Computed values

[r2SCAN+rVV10] α-quartz SiO2(10-10) surface with 7.6 vicinal silanols/nm², band of the O-H stretch of hydrogen-bonded OH bonded to Si (the lower in wavenumber of 2 such; one mode per cell) at the reacting site after the step O-H* + HfCl4 → O-HfCl3* + HCl, lateral cell size 1.3 nm² (remark: not checked against measurements; the product may have lower forms): infrared intensity (per cell, field normal to the surface) = 200 km/mol